AuNiSn (Pnma, #62) | r²SCAN+rVV10 | formation enthalpy -0.16 eV per atom
Cd₂SeTe₃Zn₂ (C2, #5) | HSE06 hybrid DFT | calculated band gap 1.76 eV